Calculated properties

Ga2O3 (gallium oxide) (R-3c), corundum-type structure, in tension along [2-1-10], other stresses relaxed
functional: DFT (r2SCAN)
ΔV/V0 at 1% tensile strain: 0.4 %
ΔV/V0 at 2.5% tensile strain: 1.0 %
ΔV/V0 at 5% tensile strain: 2.2 %
ΔV/V0 at 7.5% tensile strain: 3.5 %
ΔV/V0 at 10% tensile strain: 4.9 %

monoclinic ZrO2 (P2_1/c), vacancy–Cl complex (v_O–Cl_O), charge -1, on the O site with 3 Zr at 2.05 to 2.16 Å, atom: Cl with 5 Zr at 2.43 to 3.30 Å and 8 O at 2.71 to 3.08 Å, part of the defect
functional: r²SCAN ΔSCF
remark: such values missed their lab check, which had only other elements
ΔEB(Cl 2p) relative to Cl_O (q = +1): -0.56 eV
Cl 2p BE shift due to initial-state effects, relative to the Cl-on-O defect at q = +1: -0.33 eV
final-state relaxation contribution to the Cl 2p BE shift (reference: Cl on the O sublattice at charge +1): -0.23 eV

cassiterite (SnO2), Sn-site Rh, net spin 1 μB at charge 0 and 0 μB at charge -1
functional: DFT (r2SCAN)
remark: such energies were too low in their lab check
vertical excitation energy from the defect level to the CBM, initial charge state -1: 0.74 eV
vertical PL energy, valence band hole captured by the defect at q = -1: 1.03 eV

gas-phase dissociative electron attachment e⁻ + Zr(NMe2)(OH)3 → Zr(NMe2)(OH)2 + OH⁻
functional: CCSD(T)//ωB97X-D3(BJ)
remark: not checked against measurements
thermochemical threshold at 0 K: 3.58 eV

amorphous indium gallium zinc oxide with an atomic ratio of In:Ga:Zn = 1:4:1, O atom (bonded to 2 Ga and 1 Zn; 3.13 Å from the defect) at an O vacancy (charge 0; the missing O was bonded to 1 Ga and 2 Zn; nearest metals Zn at 1.5 Å, Ga at 1.7 Å, Zn at 1.9 Å, Ga at 3.2 Å and In at 3.6 Å)
functional: DFT (r2SCAN)
remark: such values missed their lab check; a learned potential made the glass; includes a lasting rearrangement of the glass
¹⁷O quadrupole coupling constant (C_Q): 5.76 MHz
electric field gradient asymmetry parameter: 0.77

GaAs (gallium arsenide) (F-43m), interstitial Be at the core of the 90° Shockley partial dislocation with As core atoms, Burgers vector 1/6⟨112⟩, line along ⟨110⟩, glide plane (111), core structure: glide set, with the double-period reconstruction, one defect per 16.0 Å of line
functional: HSE06 on r²SCAN geometries
remark: the same calculation in r2SCAN missed its lab check in Si; includes the potential of a charged line, which depends on the cell
defect–dislocation interaction energy at EF = Eg/2 above the VBM, attraction counted as positive, charge -2 at the core and +2 in bulk: 1.82 eV

the reaction C6H6* → cyclo[CCHCHCHCHCH]* + H* on Ru/Si-terminated CsCl-type RuSi(110) precovered with 14.4 Si per nm², 0.97 nm² cell
functional: rev-vdW-DF2
breaking C-H bond distance at the TS: 1.34 angstrom
abs(ν_imag) at the TS, rigid slab: 728 1/cm
net Bader charge of the adsorbate at the transition state: -0.49 e
ZPE correction to Ea,fwd: -0.18 eV

ZnO (zinc oxide) (P6_3mc), wurtzite structure, under a constant hydrostatic pressure of 8 GPa, in tension along [2-1-10], other stresses relaxed, stress and strain counted from the hydrostatic state
functional: DFT-PBEsol
true tensile stress at 1% strain: 0.97 GPa
true tensile stress at 2.5% strain: 2.36 GPa
true tensile stress at 5% strain: 4.59 GPa
true tensile stress at 7.5% strain: 6.73 GPa
true tensile stress at 10% strain: 8.68 GPa
true tensile stress at 12.5% strain: 10.1 GPa

4H-SiC, Ga–B complex (Ga_Si–B_C), in its lowest form at each charge
functional: hybrid DFT (HSE06)
remark: not checked against measurements
algebraically smallest eigenvalue of Pij, the elastic dipole tensor, in the -1 charge state with EF at the valence-band edge (positive if the crystal expands): 6.5 eV
P2 (principal elastic dipole components ordered P1 ≤ P2 ≤ P3, positive = expansive), q = -1, EF = E_VBM: 14.3 eV
largest principal value of the elastic dipole tensor in charge state -1 with the Fermi level at the VBM (positive for lattice expansion): 18.7 eV

Nb substituted at the Zr position in non-crystalline Ru50Zr50, mean over sites
functional: DFT (r2SCAN)
remark: a learned potential made the glass
Nb Bader charge: 0.98 e
Bader volume of Nb: 15.6 Å^3
Nb magmom: 0 Bohr magnetons
d_min(Nb–X), X = any neighbouring atom: 2.42 angstrom

reaction Al(dmap)Cl2* → Al(dmap)Cl* + Cl* on Al-terminated NiAl(100), dmap: 1-dimethylamino-2-propoxide
functional: harmonic transition-state theory on r²SCAN+rVV10//rev-vdW-DF2
remark: the same calculation in rev-vdW-DF2 missed its lab check on barriers
log10 of the forward rate coefficient in s⁻¹ at 200 °C: 11.7
log10 of the forward rate coefficient in s⁻¹ at 300 °C: 11.8
log10 of the forward rate coefficient in s⁻¹ at 400 °C: 11.9
log10(k_rev/s⁻¹) at 300 °C, per site at unit coverages: 10.3
log10 of the reaction probability per gas-surface collision at 300 °C: 0.0

alpha-Al2O3, Si–Ga complex (Si_Al–Ga_Al), charge -1, C3 symmetry, atom: the defect's Si, with 6 O as neighbours
functional: DFT (r2SCAN)
Einstein wavenumber ν̃_E in the stiffest direction with the remaining atoms held fixed: 525 1/cm
second-highest vibrational wavenumber from the single-atom partial Hessian (all other atoms frozen): 524 1/cm
Einstein wavenumber along the softest principal axis (all other atoms fixed): 474 1/cm

Ti–O bond cleavage in Ti(OH)3-OTi(OH)3 (a cluster model of TiO2) by F⁻ in aqueous solution, 6 further explicit waters, etchant at 1 mol/L, a path on which the metal first binds the new group
functional: r²SCAN-D4/SMD//B3LYP-D4
remark: this method missed its lab check; the change with temperature is unreliable; the metal has fewer neighbors than in many solids, so may react far more easily than its film; the metal may hold too few waters; ωB97M-V's barriers on metals are below measured ones; forms with a further bridge, which can be much lower, were left out
log10 of the Eyring rate constant per bond (s⁻¹) at 80 °C and 1 M etchant: 6.4

hydroxylated (101) face of α-cristobalite SiO2 with 4.9 OH nm⁻² present as single silanols, band of the rock of CH3 bonded to Si (mixed with the symmetric Si-C stretch of CH3 bonded to Si; Si-O stretch of O bonded to C and Si; the 2nd highest in wavenumber of 3 such; 2 modes per cell) at the reacting site after the step O-H* + SiMe3(OMe) → O-SiMe2(OMe)* + CH4, 1.6 nm² cell
functional: rev-vdW-DF2
remark: such values missed their lab check in r2SCAN+rVV10; the product may have lower forms
harmonic band position averaged over modes with intensities as weights: 712 1/cm

Mo_Ir at the Σ5 (310)[001] STGB of CsCl-type IrAl, one solute atom per 0.85 nm²
functional: DFT (r2SCAN)
remark: not checked against measurements
Rice-Wang ΔW_sep per solute, no solute migration to a better surface site after cleavage (< 0 embrittling): 1.10 eV
ΔW_sep (solute at its as-cleaved surface site): 0.21 J/m²
ΔE_seg,surf vs substitutional site in bulk IrAl, as-cleaved solute position, negative if bound: 1.07 eV

zinc-blende SiGe (F-43m), Sb on Si's site next to interstitial F, an ordered alloy, charge 0, Cs symmetry, local vibrational mode: the 2nd highest of 5 found about its light atoms, mostly of atoms other than the defect's F
functional: DFT (r2SCAN)
remark: the defect has a further local mode, which wasn't calculated
kinetic energy fraction of the mode localized on a Si neighbor at 1.84 Å from the defect F: 0.39
normalised kinetic energy distribution (KED) weight of the Ge atom contributing more to the mode out of 2 nearby: 0.05
mode kinetic energy fraction on the smaller contributor of 2 nearby Ge atoms: 0.04

MgO (magnesium oxide), Mg-site Cd, neutral
functional: PBEsol (partly with r²SCAN force constants) + T-matrix
remark: not checked against measurements
lowest resonance frequency of phonon scattering from scattering phase shifts, sharp and broad resonances alike: 4.2 THz

the gas-phase ligand exchange MoO(CH3)Cl3 + Al(CH3)3 → MoO(CH3)2Cl2 + Al(CH3)2Cl
functional: transition-state theory with Eckart tunneling on ωB97M-V//ωB97X-D3(BJ)
remark: not checked against measurements; overstated, as the saddle lies below the reactants
log₁₀ reaction probability per collision (100 °C, high-pressure limit): -3.4
log₁₀ reaction probability per collision (200 °C, high-pressure limit): -4.1
log₁₀ reaction probability per collision (300 °C, high-pressure limit): -4.5
log₁₀ reaction probability per collision (400 °C, high-pressure limit): -4.8

ferroelectric orthorhombic HfO2, Ti–F complex (Ti_Hf–F_O), charge +2, spin 1/2, on the O site with 3 Hf at a mean 2.10 Å, about C1 symmetry, nucleus: O with 3 Hf at 2.05 to 2.17 Å, 2.78 Å from the atom with the most spin
functional: r²SCAN on HSE06 geometries
remark: the electron may be partly the host's own
eQV_zz/h at the ¹⁷O nucleus: 0.92 MHz
spin density integrated over the atom's Voronoi cell: 0.035 electrons

interstitial O near the a-Al2O3/a-SiO2 interface, 4.7 Å into the amorphous Al2O3 from interface 1, bonded to 2 Al + 1 O at charge +1, bonded to 3 Al at charge -2
functional: hybrid DFT (HSE06)
remark: one site in one model; includes a wider rearrangement of the stack; the defect moves or rebonds away from this site; not converged with the cell's size; its depth differs with its charge; this method missed its lab check
disproportionation energy U_eff for 2 D^q → D^(q+1) + D^(q−1), q = -1: -0.93 eV

aqueous conversion of [Mo(C6H6O7)(OH)2(H2O)] (distorted octahedral, triplet, ligand bound by 1 alcohol OH and 2 carboxyl O, protonated at carboxyl O and coordinated alcohol O) to [MoO(C6H6O7)(H2O)2] (octahedral, singlet, ligand bound by 1 alcohol O and 2 carboxyl O, protonated at carboxyl O ×2), balanced by liquid water; ligand, in any protonation state: citrate
functional: r²SCAN-D4/SMD//B3LYP-D4 with no outer waters
remark: not checked against measurements
standard-state Gibbs free energy change (25 °C): 32.1 kJ/mol

atomic Br adsorbed on Si-terminated NbSi2(10-12) precovered with 6.5 Br per nm², 1.53 nm² cell
functional: optB88-vdW//rev-vdW-DF2
remark: the same calculation in rev-vdW-DF2 missed its lab check on clean surfaces; the surface itself rearranges
adsorption energy E_ads (negative = bound): -2.45 eV
ΔΔE_ads vs. clean surface (positive = weaker binding): 0.77 eV

amorphous In-Ga-Zn oxide (In:Ga:Zn = 3:1:1), In atom (bonded to 5 O; 3.46 Å from the defect) at interstitial H (charge -1; as H on metal; nearest metals In at 1.8 Å, In at 2.3 Å, In at 2.7 Å, In at 3.0 Å and Ga at 3.2 Å)
functional: HSE06 on r²SCAN geometries
remark: such values missed their lab check, which had only other elements; a learned potential made the glass; usually not the lowest form at this charge
quadrupole coupling constant C_Q of ¹¹⁵In: -353 MHz

aqueous cleavage of the Si-C bond of Si(OH)-CH2 at a corner of the cage Si4(CH2)6, whose other corners bear H (a cluster model of SiC) by water, 3 further explicit waters, in pure water, dissociative path
functional: r²SCAN-D4/SMD//B3LYP-D4
remark: this method missed its lab check
free energy of the pre-reaction complex with respect to the isolated reactants at 25 °C: 14.5 kJ/mol
Gibbs energy of the first transition state relative to the separated reactants (Si-C breaks and 3 H transfers, 25 °C): 182.8 kJ/mol
free-energy change at 25 °C from the separated reactants to the intermediate with the bond broken and the site left vacant: 92.0 kJ/mol
ΔG of the product complex vs. separated reactants (25 °C): -58.2 kJ/mol